Formula & Symmetry & Method & Result \\
\hline
C14H23NOSi & P-1 & r²SCAN+rVV10 & nearest neighbours (H–C) 1.09 Å; nearest neighbours (N–C) 1.16 Å; nearest neighbours (C–O) 1.41 Å; nearest neighbours (Si–O) 1.67 Å \\
UCl3·6H2O & P2/c & r²SCAN+rVV10 & nearest neighbours (O–H) 0.97 Å; nearest neighbours (H–Cl) 2.11 Å; nearest neighbours (U–O) 2.46 Å \\
Bi2PdMg6 & P-62m & r2SCAN meta-GGA & nearest neighbours (Mg–Pd) 2.71 Å; nearest neighbours (Mg–Bi) 3.01 Å \\
Ta6VMo5 & Immm & r2SCAN meta-GGA & nearest neighbours (Ta–Mo) 2.76 Å; nearest neighbours (Ta–V) 2.79 Å \\